Calculated properties

formula & symmetry & system & method & remark & result \\
\hline
Zr$_{2}$Al$_{3}$C$_{4}$ & P6$_{3}$/mmc & - & PW91 & - & density of states N(E) averaged over approximately E$_{F}$ ± 0.4 eV 0.113 states/eV per atom \\
CoCuTe$_{4}$ & P2$_{1}$/c & biaxially strained by +1.5% in the (001) plane & DFT (LDA) & - & density of states N(E) averaged over approximately E$_{F}$ ± 0.4 eV 0.438 states/eV per atom; E$_{strained}$ − E$_{unstrained}$ 5.773 meV/atom; mean in-plane normal stress in the tension-positive convention 2.828 GPa \\
AuCu$_{3}$Sn$_{4}$ & C2 & +1% (001) biaxial strain, out-of-plane dimension fixed & DFT (LDA) & - & density of states N(E) averaged over approximately E$_{F}$ ± 0.4 eV 0.324 states/eV per atom; E$_{strained}$ − E$_{unstrained}$ 2.656 meV/atom; mean in-plane normal stress in the tension-positive convention 2.170 GPa \\
Nb3WO8 & Cmmm & -2% biaxial strain in the (010) plane & DFT-r2SCAN & - & density of states N(E) averaged over approximately E$_{F}$ ± 0.4 eV 0.411 states/eV per atom; E$_{strained}$ − E$_{unstrained}$ 19.81 meV/atom; mean in-plane normal stress in the tension-positive convention -13.95 GPa \\
VSeTe & P3m1 & - & PBE+D3(BJ) & - & density of states N(E) averaged over approximately E$_{F}$ ± 0.4 eV 0.588 states/eV per atom; degree of spin polarisation around E$_{F}$ -21.45 %; highest spin magnetic moment among all atomic sites 0.854 μ_B \\
KCo$_{2}$Zn$_{9}$ & P6/mmm & under 9 GPa pressure & LDA (VWN) & - & density of states N(E) averaged over approximately E$_{F}$ ± 0.4 eV 0.647 states/eV per atom \\
MgMn$_{6}$Ga$_{6}$ & P6/mmm & - & DFT-PBEsol & - & density of states N(E) averaged over approximately E$_{F}$ ± 0.4 eV 1.044 states/eV per atom \\
Cu$_{9}$InSnSb & P4mm & at the lattice parameters of Ag$_{9}$InSnSb & PBE+D3(BJ) & - & density of states N(E) averaged over approximately E$_{F}$ ± 0.4 eV 0.327 states/eV per atom \\
TiNi$_{4}$As$_{2}$ & P4$_{2}$/mnm & - & DFT-PBEsol & - & density of states N(E) averaged over approximately E$_{F}$ ± 0.4 eV 0.802 states/eV per atom \\
MgCu$_{2}$O$_{3}$ & P4mm & under 6 GPa pressure & rev-vdW-DF2 & doubtful & density of states N(E) averaged over approximately E$_{F}$ ± 0.4 eV 0.335 states/eV per atom \\
Sn$_{8}$SSe$_{4}$Te$_{3}$ & Pm & at the lattice parameters of Ge$_{8}$SSe$_{4}$Te$_{3}$ & rev-vdW-DF2 & - & density of states N(E) averaged over approximately E$_{F}$ ± 0.4 eV 0.120 states/eV per atom \\
HfZr2TiSe8 & P2/m & - & GFN1-xTB (tight binding) & - & density of states N(E) averaged over approximately E$_{F}$ ± 0.4 eV 0.768 states/eV per atom \\